When the (0001) surface of ScCd<sub>3</sub> [P6<sub>3</sub>/mmc] (t<sub>film</sub> = 4.9 Å) is calculated with DFT (PBEsol) (remark: doubtful), the near-Fermi-level density of states (DOS, window half-width ≈ 0.2 eV) is 1.151 states/eV per atom. When a neutral Li interstitial in orthorhombic PdSe2 [Pbca] (24-atom cell, Se-rich) is calculated with optB88-vdW (remark: doubtful: it includes the strain energy of another functional's geometry), the E<sub>f</sub> is -0.27 eV. We ran DFT (PBE) on D022-TiGa3 [I4/mmm] and found that its near-Fermi-level density of states (DOS, window half-width ≈ 0.2 eV) is 0.374 states/eV per atom and its ⟨v<sub>F</sub>⟩ is 5.408 10⁵ m/s. When Ge on the Al site in ScInAl<sub>2</sub>O<sub>6</sub> [P-3m1] (1-in-6 replacement) is calculated with DFT (PBE), the calculated widest band gap in the vicinity of the Fermi level is 2.309 eV and the calculated E<sub>gap</sub> (HOMO-LUMO) is 0.000 eV.